DFT results

crystal & space group & case & functional & remark & result \\
\hline
ScGe$_{2}$SbSe$_{5}$ & P3m1, #156 & sheet, 1-layer-thick film & PBE & - & hole mass (harmonic mean over directions) 0.301 m_e \\
Bi$_{4}$Se$_{3}$SI$_{4}$ & Pm, #6 & - & GLLB-SC & doubtful & hole mass (harmonic mean over directions) 2.763 m_e \\
LaYTa$_{2}$O$_{8}$ & P2, #3 & - & PBE & - & hole mass (harmonic mean over directions) 2.296 m_e; energy of mixing from YTaO4 and LaTaO4 in the P2/c structure 11.11 meV/atom \\
B3P2Sb & I-4m2 & - & LDA & - & hole mass (harmonic mean over directions) 0.259 m_e \\
ordered AlAs$_{0.5}$Sb$_{0.5}$ & R3m, #160 & - & PBE+D3 & - & hole mass (harmonic mean over directions) 0.176 m_e \\
Cs$_{2}$LiGaH$_{6}$ & P-3m1, #164 & - & PBEsol & doubtful & hole mass (harmonic mean over directions) 0.816 m_e \\
ordered Mg$_{0.5}$Cd$_{0.25}$Zn$_{0.25}$O & P4mm, #99 & - & PBE & - & hole mass (harmonic mean over directions) 0.676 m_e \\
CdI2-type MgI2 & P-3m1 & - & GLLB-SC & - & hole mass (harmonic mean over directions) 0.783 m_e \\
HfSnS4 & P21 & - & RPBE & - & hole mass (harmonic mean over directions) 1.232 m_e \\
Bi$_{2}$Te$_{3}$ & R-3m, #166 & sheet, 1-layer-thick film & PBE+D3(BJ) & - & hole mass (harmonic mean over directions) 0.575 m_e \\
ScYO$_{3}$ & Cm, #8 & - & r²SCAN & doubtful & hole mass (harmonic mean over directions) 1.383 m_e \\
WTeMo$_{2}$O$_{12}$ & Cm, #8 & - & PBE & doubtful & hole mass (harmonic mean over directions) 1.632 m_e \\
CsRbPdHgI$_{6}$ & I-4m2, #119 & - & PBE & doubtful & hole mass (harmonic mean over directions) 1.263 m_e \\
ordered Mg$_{0.25}$Cd$_{0.5}$Zn$_{0.25}$Te & I-4, #82 & - & PBEsol+U & - & hole mass (harmonic mean over directions) 0.231 m_e \\
ordered MgSn$_{0.5}$Si$_{0.5}$N$_{2}$ & I-4, #82 & - & PBE & - & hole mass (harmonic mean over directions) 1.087 m_e; shear modulus (Hill average) 77.57 GPa; Young's modulus (Hill average) 197.4 GPa; elastic constant C11 218.5 GPa; elastic constant C12 95.92 GPa \\
Na$_{4}$MgTe$_{2}$Cl$_{2}$ & I4/mmm, #139 & - & PBE & - & hole mass (harmonic mean over directions) 0.538 m_e; shear modulus (Hill average) 13.08 GPa; Young's modulus (Hill average) 33.40 GPa; elastic constant C11 49.08 GPa; elastic constant C12 21.83 GPa \\
ordered BeBr$_{1.5}$Cl$_{0.5}$ & Cm, #8 & - & LDA & - & hole mass (harmonic mean over directions) 3.290 m_e \\
ordered W$_{0.5}$Mo$_{0.5}$SSe & Cm, #8 & sheet, 3L & LDA & - & hole mass (harmonic mean over directions) 0.918 m_e \\
TiSiO4 & Cmmm & - & PBEsol & - & hole mass (harmonic mean over directions) 1.782 m_e; shear modulus (Hill average) 149.6 GPa; Young's modulus (Hill average) 375.8 GPa; Poisson's ratio (Hill average) 0.256; longitudinal speed of sound in a polycrystal 10.36 km/s \\
ordered Hf$_{0.8}$Ti$_{0.2}$S$_{2}$ & C2/m, #12 & sheet, 1-layer-thick film & LDA & - & hole mass (harmonic mean over directions) 0.215 m_e \\
CaPb$_{3}$I$_{8}$ & P-3m1, #164 & - & r2SCAN+rVV10 & doubtful & hole mass (harmonic mean over directions) 0.887 m_e \\
ordered Zn$_{3}$Al$_{1.5}$Ga$_{0.5}$O$_{6}$ & Pm, #6 & - & LDA & - & hole mass (harmonic mean over directions) 1.196 m_e; energy of mixing from Zn3Ga2O6 and Zn3Al2O6 in the R3m structure 14.66 meV/atom \\
ordered In$_{0.5}$GaAl$_{0.5}$O$_{3}$ & R3, #146 & - & PBE & - & hole mass (harmonic mean over directions) 1.650 m_e \\
ScHgGaO$_{4}$ & R3m, #160 & - & PBE & doubtful & hole mass (harmonic mean over directions) 1.595 m_e \\